First-principles data

Within PET-OMat-S (machine-learned potential), Cu2InSn (Pmc2_1, No. 26) is found to have a bulk modulus K of 73 GPa.

Within rVV10, C6H4F4Br2P2 (P-1, No. 2) is found to have a bulk modulus K of 11 GPa.

MoFeGa (I4mm, No. 107) was studied in HSE06 hybrid DFT (remark: doubtful), where its bulk modulus K equals 232 GPa.

BaZnCd6 (P4/mmm, No. 123) was studied in HSE06 hybrid DFT, where its bulk modulus K equals 38 GPa.